DFT results

crystal, space group, case, theory, remark, result
amorphous InGaZnO4, -, "Ga atom (neighbours O at 1.83, 1.84, 1.89 and 1.94 Å; nearest metal Ga at 2.95 Å; 4.51 Å from the defect) at an O vacancy (charge +1; the missing O was bonded to 2 In and 1 Zn; nearest metals In at 1.9 Å, In at 2.2 Å, Zn at 2.5 Å, Ga at 3.4 Å and Ga at 3.6 Å)", DFT (r2SCAN), not checked against measurements; a learned potential made the glass; this method's Ga and In couplings were 30 to 70% too small in two measured radicals; the isotropic part lacks core polarization; this form is never the stable one in HSE06, isotropic ⁶⁹Ga hyperfine coupling 49.0 MHz; principal ⁶⁹Ga hyperfine value (smallest in size) 44.5 MHz; principal ⁶⁹Ga hyperfine value (middle in size) 44.7 MHz; principal ⁶⁹Ga hyperfine value (largest in size) 57.7 MHz
gas-phase DEA channel GaCl(OH)2 + e⁻ → GaCl(OH) + OH⁻, -, -, ωB97M-V//ωB97X-D3(BJ), not checked against measurements, thermochemical threshold energy at 0 K 2.53 eV
amorphous-phase In2O3, -, "In atom (bonded to 5 O; 3.99 Å from the defect) at an O vacancy holding one H (charge +1; as H on metal; the missing O was bonded to 3 In; nearest metals In at 1.9 Å, In at 2.0 Å, In at 2.9 Å, In at 3.6 Å and In at 3.7 Å)", DFT (r2SCAN), "such values missed their lab check, which had only other elements; a learned potential made the glass", quadrupole coupling C_Q of ¹¹⁵In 233 MHz; field-gradient asymmetry η 0.87
H-terminated Si(110), -, "reaction SiCl4(g) + H* → SiCl3* + HCl(g) (exchange with a surface group; the two bonds swap partners) at a surface Si atom, 1.25 nm² cell", transition-state theory on ωB97M-V//r2SCAN+rVV10, not checked against measurements; another reaction may be faster, "log10 of the rate constant of crossing the barrier in s⁻¹ (from the adsorbed state, 800 °C) -1.2; log10 of the rate constant of crossing the barrier in s⁻¹ (from the adsorbed state, 1000 °C) 1.0"
HfO2 (polar orthorhombic Pca2₁) doped with Al on 12.5% of the cation sublattice and charge-balanced by vacancies on 3.12% of O sites, -, "(111) film at 0% biaxial strain, one quasi-random Hf28Al4O62 cell", r2SCAN+rVV10, a more distorted form of the stress-free polar phase is lower, mean Bader charge of Al 2.59 e; mean Bader charge of Hf 2.72 e; mean Bader charge of O -1.40 e
"loss of one F atom from adsorbed SiHF to the surface, forming SiH* and F*, on Si-terminated NiSi2(111)", -, -, rev-vdW-DF2, -, F-Si distance in the transition state (breaking bond) 1.97 Å; magnitude of the transition state's imaginary frequency (rigid slab) 179 cm-1; net Bader charge on the adsorbate in the transition state -0.39 e; zero-point correction to the forward barrier -0.03 eV
RbCu4S3, #123, r2SCAN structure, DFT (r2SCAN), -, mean Fermi velocity 2.76 ×10⁵ m/s
YF3(010), -, "reaction Y* + 3 F* + 3 Si(CH3)3(OCH3)(g) → Y vacancy + Y(OCH3)3(g) + 3 SiF(CH3)3(g) at a top Y atom (originally bonded to 8 F), 1.66 nm² cell", ωB97M-V//r2SCAN+rVV10, r2SCAN+rVV10 missed its lab check on which materials etch, overall reaction energy per atom removed 6.84 eV